First-principles data

formula	space group	system	method	remark	result
MnFeAl2	Cmcm	neutral Mn vacancy, 32-atom cell	r²SCAN	doubtful	electronic DOS in a window of about ±0.4 eV centered on the Fermi energy 0.532 states/eV per atom; spin polarisation of the electronic states near the Fermi level -37.07 %; net spin magnetic moment per cell 31.36 Bohr magnetons; max. atomic spin moment ms 3.352 Bohr magnetons
ZrRhGa	P-62m	(10-10) surface, 6.2 Å film	vdW-DF2	-	electronic DOS in a window of about ±0.2 eV centered on the Fermi energy 1.059 states/eV per atom
(11-20) rhombohedral ordered In0.75Ga0.25P0.25Sb0.75 surface	R3m, rhombohedral	4.4 Å slab	HISS	-	theoretical bandgap energy 2.0 eV
chalcopyrite silver aluminum sulfide	-	sodium-on-silver substitution, 1 in every 10 substituted	r2SCAN+D3(BJ)	doubtful: it includes the strain energy of another functional's geometry	ΔE_sub -2.0 eV